Calculated properties

compound & case & theory & Hirshfeld spin population on the trimethylamine ligand \\
\hline
gaseous NiCl2(NMe3)⁻ & doublet, anion of: dichloro(trimethylamine)nickel & ωB97X-D3(BJ) & 0.03 \\